Simulation summary

Within HSE06, as a correction to r2SCAN+rVV10, the (001) face of PdSeO3 (palladium selenite) (space group P2_1/m) is found to have a HSE06 ionization potential of 6.42 eV and an EA (HSE06) of 3.65 eV.